Relaxed structures from a DFT study of In on Se's site in free-standing monolayer InSe

They can include metastable forms and reference structures, such as a clean host or a free molecule. Learned potentials proposed many of the starting structures, and made any amorphous part.

A slab (In73Se71, charge +1), relaxed in HSE06:
144
Lattice="24.2335 0 0 -12.1167 20.9868 0 0 0 21" pbc="T T F"
Se 0 2.33 6.772
Se 4.043 2.341 6.99
Se 20.149 2.325 7.02
Se 2.006 5.844 7.021
Se -2.036 5.871 7.021
Se -10.104 19.812 6.988
Se -6.011 19.793 6.998
Se 10.078 19.824 7.019
Se 8.084 2.334 7.082
Se 12.111 2.339 7.107
Se 16.14 2.338 7.093
Se 6.056 5.843 7.083
Se 10.087 5.838 7.119
Se 14.118 5.839 7.114
Se 18.149 5.845 7.075
Se -4.052 9.337 7.094
Se 4.035 9.324 7.111
Se 8.07 9.333 7.127
Se 12.103 9.336 7.129
Se 16.139 9.338 7.114
Se -0.006 9.351 7.059
Se -6.067 12.826 7.107
Se -2.021 12.828 7.095
Se 2.022 12.828 7.1
Se 6.059 12.824 7.128
Se 10.088 12.829 7.127
Se 14.124 12.83 7.119
Se -8.076 16.316 7.08
Se -4.027 16.311 7.084
Se 0.006 16.319 7.097
Se 4.037 16.319 7.1
Se 8.078 16.328 7.11
Se 12.104 16.318 7.083
Se -2.004 19.817 7.084
Se 2.016 19.821 7.096
Se 6.035 19.813 7.059
In -1.966 3.466 8.074
In -0.007 0.07 8.173
In 1.952 3.466 8.169
In -8.05 20.969 8.171
In 16.153 0 8.339
In 6.041 3.495 8.28
In 18.162 3.514 8.319
In -0.004 7.016 8.284
In 4.014 6.979 8.326
In 20.174 6.998 8.319
In -2.021 10.496 8.339
In 2.008 10.497 8.346
In -10.103 17.505 8.277
In -6.046 17.489 8.309
In -2.012 17.485 8.342
In 6.049 17.497 8.346
In 10.099 17.519 8.325
In -4.033 20.976 8.31
In 8.059 20.979 8.283
In 12.12 0.002 8.351
In 10.094 3.502 8.359
In 14.128 3.505 8.361
In 8.067 7.001 8.368
In 12.105 7.003 8.377
In 16.139 7.005 8.358
In 6.047 10.493 8.379
In 10.086 10.5 8.385
In 14.124 10.5 8.377
In 18.165 10.496 8.361
In -4.038 13.987 8.351
In 0.001 13.99 8.353
In 4.034 13.994 8.366
In 8.072 14.001 8.379
In 12.107 13.997 8.368
In 16.15 13.992 8.359
In 2.021 17.489 8.353
In -1.981 3.476 10.91
In -0.003 0.476 10.971
In 1.609 3.267 10.969
In -8.028 20.959 10.955
In 16.17 0.005 11.14
In 20.202 0.021 11.08
In 6.064 3.532 11.084
In 18.192 3.52 11.119
In 3.966 6.899 11.125
In -0.014 6.981 11.08
In 20.184 6.97 11.119
In -2.017 10.479 11.14
In 2.005 10.475 11.146
In -6.054 17.49 11.111
In -2.015 17.487 11.142
In 6.067 17.512 11.145
In 14.111 17.463 11.081
In 10.145 17.602 11.124
In -4.039 20.983 11.112
In 12.122 0.002 11.15
In 10.088 3.501 11.16
In 14.141 3.504 11.162
In 8.057 6.999 11.17
In 12.103 7.001 11.178
In 16.143 7.003 11.16
In 6.03 10.474 11.18
In 10.081 10.503 11.186
In 14.124 10.502 11.178
In 18.172 10.486 11.163
In -4.038 13.985 11.15
In 0.002 13.984 11.154
In 4.036 13.993 11.165
In 8.081 14.026 11.18
In 12.103 14.007 11.17
In 16.149 13.997 11.161
In 2.027 17.491 11.154
Se 3.869 2.327 12.178
Se -10.177 19.968 12.175
Se 20.308 2.367 12.3
Se 1.906 5.607 12.27
Se -1.993 5.714 12.3
Se 10.235 20.032 12.269
Se 8.025 2.325 12.378
Se 12.111 2.333 12.41
Se 16.193 2.341 12.391
Se 6.012 5.803 12.402
Se 10.073 5.826 12.423
Se 14.132 5.832 12.421
Se 18.179 5.827 12.4
Se 3.994 9.245 12.386
Se -4.028 9.291 12.391
Se -0.009 9.276 12.388
Se 8.058 9.321 12.434
Se 12.105 9.334 12.434
Se 16.151 9.33 12.422
Se -6.062 12.829 12.41
Se -2.021 12.809 12.402
Se 2.016 12.805 12.408
Se 6.056 12.827 12.418
Se 10.092 12.846 12.435
Se 14.128 12.848 12.423
Se -4.051 16.332 12.389
Se 0.001 16.323 12.403
Se 4.055 16.336 12.408
Se -8.097 16.372 12.378
Se 8.128 16.404 12.385
Se 12.117 16.377 12.4
Se -6.096 19.842 12.351
Se -2.034 19.828 12.389
Se 2.033 19.831 12.401
Se 6.1 19.855 12.388
In 1.954 1.19 14.228

A slab (In73Se71, charge -1), relaxed in HSE06:
144
Lattice="24.2335 0 0 -12.1167 20.9868 0 0 0 21" pbc="T T F"
Se 0.11 2.32 7.186
Se 4.04 2.371 7.241
Se 2.039 5.846 7.22
Se 6.09 5.844 7.228
Se 8.106 9.335 7.241
Se 4.049 9.351 7.232
Se 6.054 12.83 7.226
Se 10.117 12.826 7.25
Se 8.055 16.309 7.228
Se -10.113 19.836 7.239
Se 10.055 19.801 7.195
Se 8.097 2.343 7.257
Se 12.141 2.336 7.274
Se 16.188 2.329 7.286
Se 20.232 2.306 7.277
Se -1.972 5.798 7.287
Se 10.135 5.833 7.261
Se 14.18 5.824 7.29
Se 18.223 5.808 7.306
Se -4.022 9.287 7.316
Se 0.001 9.328 7.263
Se 12.154 9.324 7.272
Se 16.188 9.31 7.302
Se -6.06 12.811 7.305
Se -2.035 12.822 7.273
Se 2.004 12.827 7.257
Se 14.157 12.819 7.283
Se -8.096 16.331 7.295
Se -4.061 16.327 7.274
Se -0.024 16.324 7.265
Se 4.015 16.319 7.251
Se 12.127 16.323 7.254
Se -6.07 19.833 7.251
Se -2.036 19.828 7.269
Se 2.002 19.82 7.261
Se 6.036 19.81 7.251
In 4.015 0.046 8.479
In 8.054 0.016 8.515
In 12.105 0.001 8.52
In 24.188 0.017 8.501
In -1.897 3.424 8.501
In 6.051 3.509 8.492
In 10.111 3.5 8.517
In 14.168 3.486 8.536
In 0.051 6.983 8.526
In 4.045 6.998 8.467
In 8.097 6.999 8.494
In 12.151 6.99 8.525
In -2.003 10.487 8.534
In 2.023 10.486 8.506
In 6.071 10.498 8.481
In 10.121 10.494 8.504
In 14.167 10.488 8.538
In -8.074 14.002 8.549
In -4.042 13.998 8.535
In -0.013 13.989 8.516
In 4.034 13.984 8.497
In 8.077 13.984 8.483
In 12.129 14.001 8.513
In -10.117 17.543 8.52
In -6.075 17.517 8.525
In -2.04 17.496 8.521
In 2.002 17.488 8.511
In 6.046 17.481 8.497
In 10.081 17.495 8.466
In 4.032 20.975 8.517
In 8.077 20.956 8.518
In 2.042 3.541 8.644
In 18.234 3.466 8.551
In -3.969 6.94 8.57
In 16.208 6.973 8.552
In -6.028 10.474 8.561
In 8.024 0.028 11.316
In 12.085 0.002 11.319
In 3.961 0.1 11.273
In 23.839 0.236 11.309
In -1.556 3.069 11.281
In 18.276 3.446 11.35
In 6.03 3.53 11.289
In 10.103 3.501 11.316
In 14.173 3.483 11.334
In 0.05 6.972 11.331
In 4.083 7.041 11.262
In 8.107 7.004 11.292
In 12.156 6.99 11.324
In -2.008 10.485 11.33
In 2.024 10.481 11.308
In 6.08 10.51 11.278
In 10.126 10.496 11.302
In 14.172 10.489 11.337
In -8.089 14.031 11.348
In -4.052 14.007 11.334
In -0.02 13.989 11.316
In 4.028 13.978 11.296
In 8.067 13.967 11.28
In 12.13 14.005 11.312
In 10.042 17.438 11.261
In -6.103 17.539 11.323
In -2.056 17.501 11.32
In 1.99 17.485 11.31
In 6.032 17.466 11.298
In 14.049 17.624 11.323
In 8.025 20.939 11.326
In 4.008 20.971 11.315
In -3.905 6.849 11.372
In 16.223 6.965 11.351
In -6.014 10.458 11.361
In 1.702 3.578 11.514
Se 20.322 2.285 12.529
Se 3.999 2.409 12.517
Se -1.863 5.574 12.505
Se 6.088 5.864 12.54
Se 8.099 9.341 12.541
Se 4.08 9.372 12.543
Se 10.102 12.831 12.546
Se 8.037 16.272 12.544
Se -10.29 20.051 12.469
Se 12.126 2.333 12.571
Se 16.192 2.309 12.575
Se 8.069 2.36 12.557
Se 10.123 5.839 12.562
Se 14.173 5.82 12.584
Se 18.236 5.783 12.605
Se 2.121 5.999 12.611
Se -3.987 9.249 12.578
Se 0.005 9.329 12.573
Se 12.139 9.327 12.572
Se 16.182 9.308 12.599
Se -6.063 12.826 12.583
Se -2.035 12.83 12.58
Se 2.007 12.824 12.554
Se 6.055 12.825 12.55
Se 14.137 12.829 12.584
Se -4.083 16.349 12.574
Se -0.033 16.326 12.565
Se 4.007 16.307 12.552
Se 12.086 16.34 12.552
Se -8.146 16.399 12.561
Se 9.963 19.678 12.586
Se -2.065 19.836 12.565
Se 1.981 19.812 12.57
Se 5.995 19.781 12.572
Se -6.142 19.876 12.551
In 0.422 1.993 13.814
